trigonal GeInLaN2O2 [P3m1] by PBEsol → electron band mass 0.35 m_0
CaAu4Sn [F-43m] by PBEsol → formation energy from the elements -0.4 eV per atom
monoclinic GeSiTi [P2/c] by PET-OMAD-S (machine-learned potential) → cell volume per atom 15 Å³/atom
monoclinic AuSb3Sn2 [Cc] by PET-OMat-S (machine-learned potential) → formation energy from the elements 0.0 eV per atom
trigonal Al4As5In2Sb [P3m1], at the lattice parameters of In2Al4P5Sb by r2SCAN → ⟨d_NN⟩ 2.438 angstrom, ⟨d_NN⟩ (As site, 4-fold coordination) 2.464 angstrom
rhombohedral CaHPZn [R-3m] by PBEsol → formation energy from the elements -0.7 eV per atom
Tl2YBiS4 [P-1] by HSE06 → electronic DOS in a window of about ±0.4 eV centered on the Fermi energy 0.212 states/eV per atom
rhombohedral NaScTe2 [R-3m] by MACE-MPA-0 (machine-learned potential) → stiffness matrix element C44 16.81 GPa, Hill-averaged Poisson ratio 0.232, isotropic aggregate V_P 3.488 km s⁻¹, shear sound speed (polycrystalline) 2.061 km s⁻¹, θ_D^el 220.2 K
Y4Co3Zn [Pmm2], -0.5% biaxial strain in the (010) plane by PBEsol+DMFT → highest long-lived on-site d-electron moment in the paramagnetic (PM) phase 0.354 μB, largest instantaneous d-shell magnetic moment 1.459 μB, ratio of the quasiparticle effective mass to the band mass 1.358
alpha-oxygen (O) by vdW-DF-cx → maximum local spin moment 0.809 μB
tetragonal AgCdInSe4Si [I-4] by PBEsol (remark: without LO-TO splitting) → top zone-centre optical mode 228 cm-1
hexagonal LiPbYb [P-6m2] by PBEsol → formation energy from the elements -0.5 eV per atom
trigonal Cl6Mo [P-31m], under 2 GPa by HSE06+D3 → cell volume per atom 23 Å³/atom
tetragonal IrTi, uniaxial [001] strain of -2.4%, laterally clamped by vdW-DF-cx → electronic DOS in a window of about ±0.2 eV centered on the Fermi energy 0.962 states/eV per atom, Fermi-surface average of v_F 4.275 10⁵ m/s, uniaxial stress (tension positive) -9.198 GPa
monoclinic Al8MoTi3 [Cm] by PET-OMat-S (machine-learned potential) → G_VRH 67.35 GPa, E_VRH 168.1 GPa, Hill-averaged Poisson ratio 0.248, isotropic aggregate V_P 7.073 km s⁻¹, shear sound speed (polycrystalline) 4.096 km s⁻¹, θ_D^el 540.6 K
orthorhombic B4CoCu3Fe4 [Amm2] by PET-OMat-S (machine-learned potential) → formation energy from the elements -0.1 eV per atom